Computed values

HSE06 predicts that Ga on Si's site near the interface of amorphous SiO2 on amorphous InGaZnO4 (0.3 Å into the amorphous SiO2 from interface 2, at a site bonded to 4 O) (remark: one site in one model; shallow levels aren't counted) has a stable charge with the Fermi level at the VBM of amorphous InGaZnO4 of 1 e and a stable charge with the Fermi level at the CBM of amorphous InGaZnO4 of -1 e.